Simulation summary

monoclinic NbSbO5 (Cc), neutral niobium monovacancy (VNb), 28-atom cell by DFT-PBE → net spin moment of the cell 5 μB